DFT results

r2SCAN+rVV10 gives Na2 O3 Tc1 [C2/m, #12] a magnetization M of 0.00 μ_B/atom.
r2SCAN gives Au1 Cs2 F6 Li1 [P4/mmm, #123] an enthalpy of formation of -2.28 eV per atom.
HSE06 predicts that NaY2InS4 [P2/m] has a calculated E_g (direct) of 1.58 eV.
the Bethe-Salpeter equation (on r2SCAN's bands) predicts that sodium cyanate [Pmn21, #31] has a BSE binding energy of the lowest singlet exciton of 2.412 eV, an energy of the first bright exciton relative to the lowest singlet exciton of 622 meV, a first bright exciton's total oscillator strength of 0.25 per nm³, an oscillator strength f of the lowest-energy bright exciton, maximized over light polarization of 0.7 per nm³ and an exciton singlet–triplet splitting of 1076.7 meV.